Calculated properties

We ran GGA-PBEsol on IrPd2Th (space group P4/mmm, no. 123) and found that its B_0 is 180 GPa.
When HfNOSY (space group P3m1, no. 156) is calculated with r2SCAN meta-GGA, the B_0 is 152 GPa.
In the lab, TiO2 (rutile, P42/mnm) shows a bulk modulus of 216 GPa (298 K). We ran r2SCAN meta-GGA on TiO2 (space group P2/m) and found that its B_0 is 100 GPa.
We ran r2SCAN meta-GGA on TlBaAl3O6 (space group P-43m) and found that its B_0 is 31 GPa.
When C2Mo2N4NbTa3 (space group P3m1, no. 156) is calculated with r2SCAN meta-GGA, the B_0 is 351 GPa.
When molybdenum tetraboride (space group R-3m, no. 166) is calculated with r2SCAN+rVV10, the B_0 is 289 GPa.
We ran r2SCAN meta-GGA on Ca2O3Sc (space group Immm, no. 71) and found that its B_0 is 138 GPa.
When monoclinic neodymium dititanate (space group P21, no. 4) is calculated with r2SCAN meta-GGA, the B_0 is 160 GPa.
We ran r2SCAN meta-GGA on Mg13S6Se7 (space group R-3m, no. 166) and found that its B_0 is 72 GPa.
When CoOs2As4P2 (space group P-1) is calculated with r2SCAN meta-GGA, the B_0 is 177 GPa.
We ran r2SCAN meta-GGA on HOs3 (space group R-3c, no. 167) and found that its B_0 is 402 GPa.
We ran r2SCAN meta-GGA on AsClNi2O4 (space group I41/amd, no. 141) and found that its B_0 is 133 GPa.